MgGeO₂ (space group P2₁/m) was studied in PBE, where its heat of formation equals -1.75 eV per atom.

Within r2SCAN, TiZrSi₂(100) (space group P2₁/m) (15.4 Å thick film) is found to have a γ_surf of 1.85 J/m².

ZnPbO₂ (space group P4mm) was studied in r2SCAN+rVV10 (remark: doubtful), where its orientationally averaged effective hole mass (harmonic average) equals 0.839 m_0.

hcp hafnium metal(112̄0) (9.6 Å thick film) was studied in PBEsol (remark: doubtful), where its D(E) averaged from about 0.2 eV below to about 0.2 eV above EF equals 0.799 states/eV per atom.

Within PBEsol, the (100) surface of Ga2AlBi3 (space group I-4m2) (9.0 Å film) is found to have a γ_surf of 0.43 J/m².

AuAg₃Cs₄O₄ (space group Fmm2) was studied in HSE06@PBE, where its calculated band gap Eg equals 2.83 eV.

Within PBEsol, a nanosheet of Nb₂PdSe₅S is found to have a calculated band gap Eg of 0.00 eV.

Within PBE, Bi substituting for Mg (next to 2 P and 2 Se) in Mg4P2Se (space group P4/mmm) (1 in 16) is found to have an a of 5.405 Å, a c of 5.311 Å, a mean dopant–neighbour distance over the 4 closest atoms of 2.849 Å and a lattice volume change on a per-atom basis of 2.124 %.

zinc-blende mercury(II) selenide(110) (17.4 Å thick film) was studied in r2SCAN+rVV10, where its electron affinity equals 5.19 eV.

Within HSE06, GaIn₄PAs₄(100) (space group I4̄m2) (4.2 Å thick film) is found to have a calculated band gap Eg of 1.95 eV.

Within r2SCAN, a neutral He interstitial in NaLiTa2O6 (space group R3) (40-atom cell, from the pure elements) is found to have an E_form of 1.06 eV.

Within HSE03, a neutral Al vacancy (next to 3 As and 1 Sb) in Al3PAsSb (space group P3m1) (24-atom cell) (remark: doubtful: the moment doesn't fit the electron count, so bands are partly filled on this k-mesh) is found to have a calculated width of the largest electronic gap close to EF of 0.805 eV, a calculated occupied-unoccupied gap of 0.000 eV, a total magnetization of the cell of 0.501 μ_B and a largest on-site spin moment of 0.152 μ_B.

Cu₂MoTi(100) (space group Pmn2₁) (4.4 Å thick film) was studied in PBE, where its average nearest-neighbour interatomic distance equals 2.442 Å, its vertical distance between the film's topmost and bottommost nuclei equals 2.726 Å and its smallest interatomic separation equals 2.352 Å.

Within SevenNet-0 (machine-learned potential), a neutral Y-site vacancy in zinc-blende yttrium(III) nitride (32-atom cell, Y-rich growth conditions) is found to have an E_form of 7.76 eV.

Within PBEsol, PbHCl (space group P63/mmc) is found to have an a of 3.924 Å and a c of 8.524 Å.

A Sr-on-Ba substitution in AcBa₃ (space group P6₃/mmc) (1-in-18 replacement) was studied in r2SCAN, where its a equals 8.731 Å, its c equals 7.010 Å, its mean dopant–neighbour distance over the 12 closest atoms equals 4.321 Å and its lattice volume change on a per-atom basis equals -0.581 %.